Calculated properties

Hf1 Ni1 Si2 in Pmn2_1, No. 31 / PBEsol / length of lattice vector a: 3.837 Å / unit cell dimension b: 5.617 Å / unit-cell edge length c: 5.119 Å
bcc Mo / PBE / length of lattice vector a: 3.158 Å / density: 10.12 g/cm3 / mean nearest-neighbor separation: 2.735 Å / min. internuclear distance: 2.735 Å; vs measured: a = 3.14 Å, density 10.2 g/cm³ (bcc, 298 K)
ordered In0.5Al0.5N in P3m1, No. 156, point defect Se_N (site 4 of 6), 1/18 substitution / PBE / length of lattice vector a: 3.372 Å / unit-cell edge length c: 16.82 Å / average of the 4 shortest interatomic distances from the doping site: 2.582 Å / relative change in mean atomic volume: 4.087 %
Mn1 P1 Te3, point defect Si_P in a sheet, 1/6 substitution / PBE / length of lattice vector a: 6.824 Å / height difference Δz between the highest and lowest atoms: 3.620 Å / average of the 4 shortest interatomic distances from the doping site: 2.451 Å / ΔA_atom/A_atom: 0.179 %
Al2 As3 In3 P2 in Cm, No. 8, point defect Cd_In (next to 1 As and 3 P), 1/9 substitution / PBE / length of lattice vector a: 7.190 Å / unit cell dimension b: 4.157 Å / unit-cell edge length c: 17.36 Å / average of the 4 shortest interatomic distances from the doping site: 2.573 Å / relative change in mean atomic volume: -0.231 %
shandite (Ni3Pb2S2) / PBE / length of lattice vector a: 5.694 Å / unit-cell edge length c: 13.77 Å / density: 8.431 g/cm3 / mean nearest-neighbor separation: 2.369 Å / average distance between Pb and its 6 nearest neighbours: 2.835 Å; vs measured: a = 5.591, c = 13.579 Å (shandite), density 8.867 g/cm³ (β, shandite, X-ray)
Pt1 Te1 in R-3m, No. 166, point defect Sb_Te, biaxial ε∥ = +1% on (0001), doping level 1/14 / PBEsol / length of lattice vector a: 4.002 Å / unit-cell edge length c: 19.55 Å / average of the 3 shortest interatomic distances from the doping site: 2.610 Å / relative change in mean atomic volume: -0.379 %
Hf1 Si4 Ti1 Zr2 in Pm, No. 6, point defect W_Zr (site 1 of 2), 1/8 substitution / r²SCAN / length of lattice vector a: 5.195 Å / unit cell dimension b: 3.737 Å / unit-cell edge length c: 6.801 Å / average of the 7 shortest interatomic distances from the doping site: 2.652 Å / relative change in mean atomic volume: -1.766 %